According to r2SCAN+U, TaNpCsO6 (space group Imma) has a mean Bader basin volume (Cs) of 38.9 Å³, a mean Bader basin volume (Np) of 14.0 Å³, a mean Bader basin volume (Ta) of 9.0 Å³ and a mean Bader basin volume (O) of 15.5 Å³.
At the r²SCAN level, BaB2Se6 (space group Cmce) shows a mean Bader basin volume (Ba) of 29.6 Å³, a mean Bader basin volume (B) of 6.3 Å³ and a mean Bader basin volume (Se) of 31.5 Å³.